Simulation summary

[r2SCAN+rVV10] (11-20) 180° domain wall in wurtzite ZnO, armchair polarity inversion boundary: average bond length of Zn in the domain interior = 1.967 Å, average bond length of Zn at the domain wall = 1.965 Å, mean bond length l_av of Zn at the top of the barrier to domain-wall motion = 1.981 Å